DFT results

| formula | system | functional | remark | log10 k_b (s⁻¹ per site, unit coverages) at 300 °C |
|---|---|---|---|---|
| elementary step CH₃CH₂I* → CH₃CHI* + H* on I-covered Ru(0001) with 4.9 preadsorbed I atoms per nm² | supercell area of 1.02 nm² | harmonic transition-state theory on RPBE//rev-vdW-DF2 | - | 8.3 |
| RhCl(PF₃)₂* dissociation to Rh(PF₃)₂* + Cl* at the (100) surface of rhodium | - | harmonic transition-state theory on rev-vdW-DF2 | this method missed its lab check on barriers; a ligand is bound by another atom than usual; it probably has a faster way to split | 7.6 |
| reaction Cu(dmap)2* + H* → Cu(dmap)* + Hdmap* on Al-terminated θ-CuAl2(001) | Hdmap: 1-dimethylamino-2-propanol, dmap: 1-dimethylamino-2-propoxide | harmonic transition-state theory on rev-vdW-DF2 | this method missed its lab check on barriers | 5.6 |